{"formula": "Ru(101̄3) GB", "xc": "LDA (CP2K, unrelaxed, basis: double-ζ polarised, mesh ang: 28, reach ang: 12, transmission mesh ang: 130)", "specific resistance [fΩ m²]": 0.314}
{"formula": "(101̄3) grain boundary in ruthenium where C atoms occupy voids 1 and 3 and O occupies void 2", "xc": "r²SCAN (VASP, on a learned potential's structure, coarse mesh)", "segregation energy per defect [eV]": -0.74, "boundary energy [J/m²]": -0.7}
{"formula": "oxygen on a monolayer of Rh on Ir(111) at -2.5% strain", "xc": "the mean of r²SCAN and BEEF-vdW", "O adsorption energy at 1/4 ML [eV]": -1.93, "upright O vibration at 1/4 ML [cm⁻¹]": 501, "energy of swapping the top two layers under oxygen [eV/atom]": 0.15}
{"formula": "Sb substituting for Si in plane 1 (site 1, 4 Si neighbors) at the a-Pt₀.₅₀Si₀.₅₀/Si interface, sample 1", "xc": "HSE06 (VASP, unrelaxed, k points: 2, spin orbit: False)", "segregation energy from the bulk [eV]": -1.09, "shift of the electron barrier [eV]": -0.439}
{"formula": "substitutional phosphorus impurity at the amorphous-Pt₀.₅₀Si₀.₅₀-on-Si contact (sample 2, atomic plane 1, Si site 1, first shell of 2 Pt and 2 Si)", "xc": "r²SCAN (VASP, relaxed)", "segregation energy from the bulk [eV]": -0.82, "shift of the electron barrier [eV]": -0.136, "volume added by the dopant [Å³]": 0.965}
{"formula": "Σ9(114) boundary in copper with carbon segregated to interstitial site 1", "xc": "r²SCAN", "segregation energy per defect [eV]": -0.2, "boundary energy [J/m²]": 0.61, "excess volume [Å]": 0.439, "specific resistance [fΩ m²]": 0.403}
{"formula": "Ga for Si in plane 2 (site 3, with 2 Ge and 2 Si as neighbours) at a contact of amorphous Ti0.50(Si,Ge)0.50 on Si0.5Ge0.5, wide sample 6", "xc": "HSE06 + SOC", "segregation energy from the bulk [eV]": -0.44, "shift of the electron barrier [eV]": 0.207}
{"formula": "amorphous Ti₀.₃₃(Si,Ge)0.67 contact on Si₀.₅Ge₀.₅ (sample 2) with Al in place of the plane-1 Si atom at site 2 (adjacent to 1 Ti, 2 Ge and 2 Si)", "xc": "a tunnelling model on HSE06 + SOC", "log10 of the contact resistivity in Ω cm²": -9.13}
{"formula": "As substituting for Si in plane 2 (site 4, 4 Si neighbors) at the a-Mo₀.₃₃Si₀.₆₇/Si interface, sample 2", "xc": "a tunnelling model on HSE06 + SOC", "log10 of the contact resistivity in Ω cm²": -9.01}
{"formula": "a Σ5(310) grain boundary in Cu with its tight atom taken out", "xc": "r²SCAN (CP2K, on a learned potential's structure, f shell: True, mesh ang: 36, transmission mesh ang: 200)", "specific resistance [fΩ m²]": 0.163}
{"formula": "B-on-Si substitution with 7 Ti and 2 Si neighbours in the film of the a-Ti₀.₅₀Si₀.₅₀-on-Si contact (site 11, sample 7)", "xc": "r²SCAN", "volume added by the dopant [Å³]": -7.97, "energy left once the dopant is taken out [eV]": 0.00094, "volume change left once the dopant is taken out, in size [Å³]": 0.047}
{"formula": "atomic oxygen on a +0.7% strained Sc(0001) surface", "xc": "HSE06 (our DFT code, free layers: 3, k points: 12, layers: 7)", "O adsorption energy at 1/4 ML [eV]": -6.89, "change in work function at 1/4 ML [eV]": -0.28}
{"formula": "Ge hopping along Si³⁺-Ge(for O)-Si⁴⁺ at a Si(001)/SiO2 interface, model A (across 2: Si-O-Si 124°)", "xc": "PET-MAD (a learned potential)", "energy change in the hop [eV]": -0.310}
{"formula": "O₂ on Re(0001) with 1/4 ML O*", "xc": "HSE06 (our DFT code)", "remark": "may be unconverged", "work function before O2 arrives [eV]": 5.30}
{"formula": "Σ3(111) grain boundary of molybdenum with solute S in interstice 1", "xc": "LDA (CP2K, on a learned potential's structure, mesh ang: 28, transmission mesh ang: 130)", "specific resistance [fΩ m²]": 1.065}
{"formula": "O-Si⁴⁺-O pathway for silicon migration at a rough Si(001)/SiO₂ boundary strained by -0.3% (around site 8, θ(Si-O-Si) = 128° and 133°)", "xc": "HSE06 (VASP, on a learned potential's structure, mesh: 2)", "formation energy relative to the atom in crystalline Si [eV]": 5.05}
{"formula": "O/Nb/Ir/Nb(110) at -2% strain", "xc": "r²SCAN (our DFT code, free layers: 2, layers: 6)", "O adsorption energy from 1/2 to 1 ML [eV]": -4.03}
{"formula": "Rh Σ11(113) GB + H_i (site 1) + H_i (site 2)", "xc": "LDA (Quantum ESPRESSO, on a learned potential's structure, mesh ang: 45)", "segregation energy per defect [eV]": -0.14, "boundary energy [J/m²]": 0.2}
{"formula": "Se hopping along Si⁰-Si²⁺-O at a Si(110)/SiO2 interface, model C (entry 10: Si-Si 2.40 Å, Si-O-Si 135°)", "xc": "HSE06 (VASP, on relaxed structures)", "migration barrier [eV]": 1.76}
{"formula": "oxygen on +2%-strained Co_ML/Rh/Cu(111)", "xc": "the mean of r²SCAN and BEEF-vdW", "remark": "may be unconverged", "change in work function at 1/4 ML [eV]": 0.53}
{"formula": "substitutional sulfur impurity at the amorphous-Ti₀.₅₀Si₀.₅₀-on-Si contact (sample 13, atomic plane 1, Si site 2, first shell of 2 Ti and 3 Si)", "xc": "r²SCAN (our DFT code, on VASP's structure, k points: 4)", "segregation energy from the bulk [eV]": -1.64, "shift of the electron barrier [eV]": -0.05}
{"formula": "oxygen chemisorbed on a one-atom-thick copper overlayer on the (111) face of rhodium", "xc": "r²SCAN (our DFT code, free layers: 2, k points: 12, layers: 4)", "O adsorption energy from 1/2 to 1 ML [eV]": 0.33}
{"formula": "Li jump via O-Si⁴⁺-O (Si(001)/SiO₂ interface, model B, around site 30, ∠Si-O-Si 153°/157°, ε = +1.0%, q = +1)", "xc": "r²SCAN (VASP, relaxed, cutoff ev: 600, force limit: 0.02)", "migration barrier [eV]": 0.32}
{"formula": "Mo Σ3(112) GB with O (site 1) and C (site 3) interstitials", "xc": "LDA (CP2K, on a learned potential's structure)", "specific resistance [fΩ m²]": 1.904}